formula  symmetry  case  method  frequency of the highest magnons at 300 K [THz]  width of the highest magnons' line at 300 K [THz]  Néel temperature that the spin dynamics takes [K]
Br$_{4}$Cl$_{2}$Fe$_{4}$O$_{10}$PbSr$_{6}$  P-4m2, #115  couplings: orders-hse06, transition: Néel, kelvin: 300  UppASD on a fit to orders in HSE06  22.4  1.8  631